Formula; Symmetry; Case; Method; Remark; Result
β-Si3N4; P63/m; Re on Si's site, net spin 1 μB at charge -4 and 2 μB at charge -5, in a metastable form at charge -4; r2SCAN; "one charge is never the lowest (negative U); a lower electronic state was found; an unsure charge correction"; "ΔQ (-4/-5) 1.63 amu^½ Å; max. atomic displacement, -4/-5 0.15 Å"
atomic Cl adsorbed on bare Si(111), with adatoms and rest atoms (2×2); -; surface coverage 0.65 /nm²; RPBE-D3//r2SCAN+rVV10; "the same calculation in r2SCAN+rVV10 missed its lab check; the gap nearly closes, so it's sensitive to the cell and method"; "electronic adsorption energy ΔE_ads, exothermic negative -3.74 eV; E_ad referenced to 0.5 Cl2 -2.44 eV"
dissociative ionization of gaseous WH2Cl4 into WH2Cl3 + Cl⁺ + 2 e⁻ by electron impact; -; -; CCSD(T)//ωB97X-D3(BJ); "not checked against measurements; a structure keeps a stray imaginary mode"; thermochemical threshold at 0 K 15.57 eV
Al in place of one Ti atom 0.8 Å below the Si/Ti-terminated TiSi(210) surface; -; axes b < c < a; BEEF-vdW on rescaled rev-vdW-DF2 geometries; the same calculation in rev-vdW-DF2 missed its lab check on pure metals; "substitutional formation energy E_form (Al supplied by solid aluminum, Ti removed to solid titanium) 1.75 eV; E_seg (vs. equivalent site 5.1 Å deep, negative when this site is preferred) -0.94 eV"
gas-phase dissociation CH2tBu → tBu + CH2; -; parent molecule: neopentyl radical; PBE0-D3(BJ)//ωB97X-D3(BJ); not checked against measurements; 0 K bond dissociation energy 3.90 eV
thermal ALD Al3Ta film grown on the Al-terminated (110) face of Al3Ta by pulsing Ta(C5H5)(CO)4 first and Al(C2H5)3 second; -; doses: 10 Pa for 2 s then 100 Pa for 10 s, with 5 s purges; a mean-field microkinetic model on rev-vdW-DF2 (worse than guessing on published processes); "this model missed its lab check; the model has no sink for the precursor's carbon, so any that stays limits growth; the cycles deposit an excess of the co-reactant's metal, with solid C favoured; the co-reactant alone keeps depositing its own metal"; "net GPC (Al, 300 °C) 1.5 atoms/nm²; net GPC (Ta, 300 °C) 0.00 atoms/nm²; net GPC (Al, 400 °C) 75 atoms/nm²; net GPC (Ta, 400 °C) 0.00 atoms/nm²"
a-WO3 with 4.1 OH/nm² (W native oxide model); -; full inhibitor layer of aniline (bound by aniline + OH* → C6H6N* + H2O), supercell area 1.46 nm², surface density 2.7 molecules per nm²; r2SCAN+rVV10; "this method missed its lab check on layers' densities and losses; one patch of a glass that a learned potential made; this layer may not form"; "average energy change of the reaction per molecule 0.00 eV; reaction energy for reinstating the most weakly bound molecule in the layer 0.18 eV"
(100) surface of Si0.5Ge0.5 with each dimer capped by OH at silicon and H at germanium, the groups alternating sides along the row; -; reacted H2O2 (split into O (on Si), OH (on Si) and H2O (with OH from the slab, with no bond to the surface)), at a coverage of 0.82/nm²; r2SCAN on r2SCAN+rVV10 geometries; "one random arrangement of the alloy; other products may be lower"; ΔVL on adsorption with respect to the adsorbate-free substrate 0.32 eV
a-SiBCN containing 8 at.% H (Si28B24N54C8H10 cell); -; reaction B-N + H2 → B-H + H-N of one molecule with one B-N bond, at one 1.49 Å bond picked as typical, with the attacked B bonded to 2 N and 1 C, and the leaving N to 1 B and 2 Si at angles of 104° and 129° to the bond, in the product; r2SCAN+rVV10; the glass is a bond-switching model; "d(B–N) between the attacked and leaving atoms 2.68 Å; B–H distance (attacked atom to the molecule's attacking atom) 1.20 Å; distance between the attacking H of the molecule and the transferred H 2.07 Å; internuclear distance r from the migrating H to the leaving-group N 1.02 Å"
hydroxylated (0001) surface of α-Al2O3 at a bridging OH coverage of 15.3 nm⁻²; -; "band of the bend of OH bonded to two Al (mixed with the bend of OH bonded to two Al and Hf; the 2nd highest in wavenumber of 3 such; one mode per cell) at the reacting site after the step O-H* + Hf(OMe)4 → O-Hf(OMe)3* + MeOH, in-plane cell area of 1.4 nm²"; PBEsol; "such values missed their lab check in r2SCAN+rVV10; the product may have lower forms"; harmonic vibrational frequency 1063 cm-1
SiO2 film on (1-100)-oriented 4H-SiC; -; "O atom (bonded to 1 H at 1.04 Å, 1 C at 1.53 Å and 1 Si at 1.79 Å; bonded to the added H; 0.3 Å into the amorphous SiO2 from the interface) at interstitial H (charge +1; 0.5 Å into the amorphous SiO2 from the interface) in a stack"; HSE06 ΔSCF; "atoms' shifts narrowly missed their lab check; one small model of the interface"; O 1s XPS peak shift toward higher binding energy from the average position inside the amorphous SiO2 before the defect is introduced 2.38 eV
layered hexagonal Ga0.75Sc0.25N doped with 8.33 cat% B, held flat; -; cell and ions relaxed to zero stress, single Ga32Sc12B4N48 SQS cell; LDA; not checked against measurements; "unit-cell dimension a 3.308 Å; cell parameter c 4.668 Å"
dissociative ionization of gaseous SiH2(CO) to SiH2⁺ + CO + 2e⁻ by electron impact; -; -; r2SCAN-D4//ωB97X-D3(BJ); not checked against measurements; thermochemical threshold at 0 K 10.38 eV
GaMe3 adsorbed on fluorinated wurtzite ZnO(10-10), with 11.9 F per nm²; -; coverage 0.75 per nm², reacted: split into GaC2H6 (on F and O) and CH3 (on Zn), 1 Ga-C bond opened; rev-vdW-DF2//r2SCAN+rVV10; "not checked against measurements; the surface is metastable, as it has a lower form; other products may be lower"; energy change on reactive adsorption of the gas-phase molecule (negative if exothermic) -1.45 eV
low-cristobalite SiO2(101) (single-silanol coverage: 4.9 nm⁻²); -; "band of the skeletal bend at N bonded to two C and Hf (mixed with the skeletal bend at Hf bonded to three N and two O; the lower in wavenumber of 2 such; 2 modes per cell) at the reacting site after the step O-H* + Hf(NEtMe)4 → O-Hf(NEtMe)3* + HNEtMe, in-plane cell area of 1.6 nm²"; r2SCAN+rVV10; "not checked against measurements; the product may have lower forms; less sure, as it couples to atoms that were held"; I_IR per cell (E ⊥ surface) 11 km/mol
bare Ru(0001) surface; -; "reaction Ru(EtCp)(dmpd) → C14H19Ru* + H* (by C-H scission; Ru(EtCp)(dmpd) = (2,4-dimethylpentadienyl)(ethylcyclopentadienyl)ruthenium) at a full inhibitor layer of aniline (bound by aniline → C6H6N* + ½ H2; 1.9 per nm²), less one molecule per cell,, 10 Pa gas pressure, 1.57 nm² cell"; transition-state theory on r2SCAN+rVV10; "not checked against measurements; with estimated vibrations"; "lg(r_net / s⁻¹) per site, competing pathways excluded, T = 150 °C 4.2; lg(r_net / s⁻¹) per site, competing pathways excluded, T = 250 °C 4.1; lg(r_net / s⁻¹) per site, competing pathways excluded, T = 350 °C 4.1"
gas-phase ion-pair formation e⁻ + MoO2(acac)2 → MoO(acac)2⁺ + O⁻ + e⁻; -; acac: acetylacetonato; ωB97M-V//ωB97X-D3(BJ); not checked against measurements; thermochemical threshold at 0 K 9.22 eV
formation of SiH2* and an adsorbed fluorine atom from SiH2F* on silicon-terminated C49-type TiSi2(021) (Miller indices for a < c < b); -; -; harmonic transition-state theory on RPBE//rev-vdW-DF2; -; "log10 k_fwd (s⁻¹) at 200 °C 3.2; log10 k_fwd (s⁻¹) at 300 °C 4.8; log10 k_fwd (s⁻¹) at 400 °C 5.9; log10 of the reverse rate coefficient in s⁻¹ per surface site at 300 °C, for unit coverages of the reacting species 6.7"
an O vacancy near the interface of amorphous HfO2 on amorphous In2O3; -; 1.3 Å into the amorphous In2O3 from interface 1, total charge +2, reaction: H in the O vacancy + H on a nearby anion → the vacancy + H2; HISS + transition-state theory with a kT/h prefactor; "one path at one site in one model; not checked against measurements"; "log10 of the backward rate constant in s⁻¹, including ZPE correction, at 125 °C 9.6; log10 of the backward rate constant in s⁻¹, including ZPE correction, at 400 °C 11.2"
a single Mo adatom at a B step (with a triangular microfacet) of Ir(111); -; -; r2SCAN+rVV10; the program warned about an electronic state; step attachment energy at the ascending step edge, relative to the terrace (negative if bound to the step) -0.982 eV
N_Al defect 4.3 Å beneath the Al/Rh-terminated (110) surface of RhAl; -; N shifts off the site during geometry optimization; RPBE on rescaled rev-vdW-DF2 geometries; the same calculation in rev-vdW-DF2 missed its lab check on pure metals; substitution energy of N for Al (N referenced to gas-phase NH3 minus 3/2 H2, Al to solid Al) 6.03 eV
O vacancy in the vicinity of the a-In3GaZn2O8/a-Al2O3 interface; -; a-Al2O3 side, 5.2 Å from interface 1, site with 4 Al nearest neighbors, Fermi level at the valence band maximum of a-In3GaZn2O8, O2 molecule reference; HSE06; "one site in one model; not checked against measurements"; "formation energy of the +1 charge state 3.46 eV; formation energy of the 0 charge state 6.62 eV"
gaseous GeO⁻; -; doublet, anion of: germanium monoxide; ωB97X-D3(BJ); -; "zero-point energy E_ZP 0.055 eV; harmonic frequency 894 cm-1"
interstitial O in amorphous In-Ga oxide (In:Ga = 1:1); -; at a site where it rests at charge 0 as a peroxide ion, with O bonded to Ga at 1.91 Å, In at 2.34 Å, and O bonded to In at 2.13 Å, In at 2.28 Å; r2SCAN; "a learned potential made the glass; not checked against measurements, and a related check on crystals missed; a single hole may be bound too weakly; one site in one model; includes a lasting rearrangement of the glass"; effective two-electron correlation energy (U_eff) -0.06 eV
aqueous conversion of [Fe(C2H8NO)2(OH)2(H2O)2]³⁺ (octahedral, sextet, ligand bound by 2 alcohol OH, protonated at amine N ×2 and coordinated alcohol O ×2) to [Fe(C2H7NO)(C2H8NO)(OH)(H2O)3]³⁺ (octahedral, sextet, ligand bound by 1 alcohol O and 1 alcohol OH, protonated at amine N ×2 and coordinated alcohol O); -; "balanced by liquid water; ligand, in any protonation state: ethanolamine"; PBE0-D3(BJ)/SMD//B3LYP-D4 with no outer waters; not checked against measurements; standard Gibbs energy change at 25 °C -5.3 kJ/mol
gas-phase ion-pair formation e⁻ + NiCl2(cod) → NiCl2⁻ + cod⁺ + e⁻; -; cod: 1,5-cyclooctadiene; r2SCAN-D4//ωB97X-D3(BJ); not checked against measurements; thermochemical threshold at 0 K 6.95 eV
unimolecular decomposition of SiH2FCl(g) to SiHFCl(g) and H(g); -; -; ωB97M-V//ωB97X-D3(BJ); not checked against measurements; 0 K bond dissociation energy 4.00 eV
parallel-plate capacitor of wurtzite-type AlN(0001) with both Ir(001) plates grounded; -; 8 cation planes in the film, lattice mismatch taken up by straining the fcc iridium, sharp-interface monodomain model; r2SCAN+rVV10; not checked against measurements; electric field in the film perpendicular to the interfaces (positive in the polarisation direction) 3.2 MV/cm
an O vacancy in a stack of amorphous HfO2 and amorphous SiO2 between TiN(001) electrodes with 1.7 more O per nm²; -; 2.1 Å from the electrode's outer plane at interface 1 (with the amorphous HfO2), at a site bonded to 2 Hf + 1 Ti, 8.6×10¹³ per cm²; PBEsol; "one site in one model; the defect moves or rebonds away from this site"; number of electrons donated to the metal gate by the defect, Bader partitioning 1.14
an extra H atom in amorphous Ru50Ta50; -; mean over cells, most stable site half filled in equilibrium with ideal H2 gas; RPBE on rescaled r2SCAN geometries; "the same calculation in r2SCAN missed its lab check on diffusion barriers; a learned potential made the glass"; "gas pressure at 25 °C as log₁₀(p/bar) 3.0; gas pressure at 100 °C as log₁₀(p/bar) 3.8; gas pressure at 400 °C as log₁₀(p/bar) 5.3"
aqueous-phase Si–C scission by OH⁻ in the SiF3-CH(SiH3)2 cluster model of SiC or SiCO; -; 3 additional explicit water molecules, 1 M etchant, associative mechanism; r2SCAN-D4/SMD//B3LYP-D4; this method missed its lab check; "ΔG of the reactant complex vs. separated reactants (25 °C) 30.2 kJ/mol; ΔG of the first intermediate (adduct) vs. separated reactants at 25 °C -59.0 kJ/mol; Gibbs energy of the second transition state relative to the separated reactants (Si-C breaks, 25 °C) 53.9 kJ/mol; Gibbs free energy of the second intermediate (bond cleaved, new group on the central atom) relative to the separated reactants at 25 °C 26.8 kJ/mol; G(product complex) − G(separated reactants) at 25 °C -142.8 kJ/mol"
gas-phase reaction RhHBr2 → RhBr + HBr; -; -; transition-state theory on ωB97M(2)//PBE0-D3(BJ); "not checked against measurements; the saddle lies below the separated products; the functionals disagree widely; a ground state's spin is unsure; spin-orbit coupling is treated only roughly; the program warned about an electronic state; the products need a change of spin"; "log10 of the HPL rate constant k∞ in s⁻¹ at 200 °C 0.8; log10 of the HPL rate constant k∞ in s⁻¹ at 300 °C 3.1; log10 of the HPL rate constant k∞ in s⁻¹ at 400 °C 4.6"